Simulation summary

At the r2SCAN meta-GGA level, LaNi2Al9 (space group I4_1/amd, tetragonal) shows a n(La 5d) per atom summed over filled states of 2.4, a centroid of the occupied La 5d PDOS (E_F = 0) of -2.76 eV, a n(La 4f) per atom summed over filled states of 0.2, a centroid of the occupied La 4f PDOS (E_F = 0) of -1.38 eV, a n(Ni 3d) per atom summed over filled states of 8.9 and a centroid of the occupied Ni 3d PDOS (E_F = 0) of -2.72 eV.
According to r2SCAN meta-GGA, LuAl (space group Pbcm, orthorhombic) has a n(Lu 5d) per atom summed over filled states of 2.1, a centroid of the occupied Lu 5d PDOS (E_F = 0) of -1.90 eV, a n(Lu 4f) per atom summed over filled states of 14, a centroid of the occupied Lu 4f PDOS (E_F = 0) of -4.96 eV, a n(Al 3p) per atom summed over filled states of 2.3 and a centroid of the occupied Al 3p PDOS (E_F = 0) of -2.62 eV.
At the r2SCAN meta-GGA level, La2OSeF2 (space group P63/m) shows a n(La 5d) per atom summed over filled states of 1.2, a barycentre of the filled part of the La 5d band referenced to the valence band edge E_v of -3.29 eV, a n(La 4f) per atom summed over filled states of 0.2, a barycentre of the filled part of the La 4f band referenced to the valence band edge E_v of -2.34 eV, a n(O 2p) per atom summed over filled states of 4.7 and a barycentre of the filled part of the O 2p band referenced to the valence band edge E_v of -2.48 eV.
At the r2SCAN meta-GGA level, LaNi2Ga5 (space group Immm, orthorhombic) shows a n(Ga 4s) per atom summed over filled states of 1.1, a centroid of the occupied Ga 4s PDOS (E_F = 0) of -6.75 eV, a n(Ga 4p) per atom summed over filled states of 2.1 and a centroid of the occupied Ga 4p PDOS (E_F = 0) of -3.77 eV.